| crystal | symmetry | theory | bulk elastic modulus [GPa] |
|---|---|---|---|
| LiCu | P4/nmm | r2SCAN+rVV10 | 43 |
| Cs6Li5AlAs2Te2Se2 | Pma2 | r2SCAN+rVV10 | 22 |
| Y₂AlSi₂ | Immm, orthorhombic | r2SCAN | 92 |
| Ta2ReAl3 | P63/mmc | r2SCAN | 202 |
| K₃AuO₂ | P4₁2₁2, tetragonal | r2SCAN | 31 |
| KMo₃Te₃ | P6₃/m, hexagonal | r2SCAN+rVV10 | 36 |
| Re₂Se₃S | P1̄, triclinic | r2SCAN+rVV10 | 55 |
| Ca₅Mo₂Re₆O₃₂ | P1̄, triclinic | r2SCAN | 19 |
| ScHf₃Ti₅ | P6̄2m, hexagonal | r2SCAN | 100 |
| LiAl₂TaW₂N₆ | Cmc2₁, orthorhombic | r2SCAN | 260 |
| Sc₂Ni₉Ir | P6̄m2, hexagonal | r2SCAN | 183 |
| GdNi₃ | P6₃/mmc, hexagonal | r2SCAN | 138 |
| PbBi₂Sc₂SnO₁₂ | Cmm2, orthorhombic | r2SCAN+rVV10 | 174 |
| YPd₃Be₂ | P6/mmm, hexagonal | r2SCAN | 142 |
| MgSc₂HfSe₆ | R3, rhombohedral | r2SCAN | 70 |
| CsLa₂AgSe₄ | Cmcm, orthorhombic | r2SCAN | 40 |